We ran r2SCAN on Na solute at the Σ5(310)[001] STGB in bcc Mo (0.78 nm² per solute atom) (remark: this method missed its lab check) and found that its min E_seg vs. substitutional solute in bulk Mo (E_seg < 0: segregation favored) is -0.68 eV.